Computed values

| Compound | Space group | Case | Functional | Result |
|---|---|---|---|---|
| ordered PbCdS₁.₅Se₀.₅ | R3̄m | - | DFT (LDA) | Voigt–Reuss–Hill shear modulus 32.66 GPa; Young's modulus E in the Hill approximation 85.37 GPa; C11 113.6 GPa; C12 51.80 GPa; C13 56.38 GPa |
| Ag₂Se | P3̄m1 | - | DFT (r2SCAN) | density of states within about 0.2 eV of the Fermi energy 0.159 states/eV per atom; average band velocity magnitude at E_F 3.643 10⁵ m/s |
| Sr₂LiNSe | P4/mmm | - | MS2 | average electron effective mass 0.24 m_e |
| SrMgPdGe2 | I-4m2 | +3% shear strain between [100] and [001] | DFT (PBEsol) | calculated E_gap 0.00 eV |
| Hg₂GePbBi₄ | I4̄ | - | r2SCAN+SOC | volume per atom 38.0 Å³ per atom |
| AlInBeSe₄ | I4̄ | - | hybrid DFT (HSE06) | calculated E_g^dir 2.520 eV |
| LiInTe2 | P-3m1 | at 4 GPa | MACE-MPA-0 (machine-learned potential) | volume per atom 24.8 Å³ per atom |
| GaZn₂AuSr | I4mm | - | DFT (PBEsol) | density of states within about 0.2 eV of the Fermi energy 0.492 states/eV per atom; Voigt–Reuss–Hill shear modulus 20.94 GPa; Young's modulus E in the Hill approximation 57.06 GPa; C11 105.6 GPa; C12 32.96 GPa; C13 64.69 GPa |
| VScO₄ | P2/c | -2.4% uniaxial strain along [010], other dimensions held | DFT (r2SCAN) | strain energy 3.648 meV atom⁻¹; stress along the uniaxial loading direction (positive for tension) -5.024 GPa |
| TiSiSb | P4/nmm | - | DFT (PBEsol) | bulk modulus B_0 121 GPa |
| ordered Ga₀.₂₅Al₀.₇₅N | R3m | at 4 GPa | DFT (r2SCAN) | frequency of the lowest Γ-point optical mode (negative values denote imaginary frequencies) 131.4 cm^-1; Tr(κ_L)/3 at 300 K 148.4 W/m·K; lattice thermal conductivity perpendicular to the c axis at 300 K 188.5 W/m·K; mean κ_lat of the monoisotopic crystal at T = 300 K 155.8 W/m·K |
| Ta6ZnGa2Al3 | C2 | - | DFT (r2SCAN) | density of states within about 0.4 eV of the Fermi energy 0.385 states/eV per atom; maximum zone-centre phonon frequency ω_max of the modelled cell 381.4 cm^-1; energy relative to the composition-weighted average of Ta₂ZnAl and Ta₂GaAl in their Amm2 forms -10.61 meV atom⁻¹ |
| GaMoHf | Imma | - | DFT (r2SCAN) | density of states within about 0.2 eV of the Fermi energy 0.648 states/eV per atom; orientationally averaged unscreened plasma frequency 4.344 eV; (ρλ)_avg over directions 12.54 10⁻¹⁶ Ω m² |
| TiW₃C₄ | P6̄m2 | - | WC | net magnetization 0.06 μB/atom |
| ordered Ta₂Ge₀.₅Si₀.₅ | I422 | - | hybrid DFT (HSE06) | density of states within about 0.2 eV of the Fermi energy 0.409 states/eV per atom |
| Ti6GaO | R-3 | - | LAK | density of states within about 0.2 eV of the Fermi energy 0.734 states/eV per atom |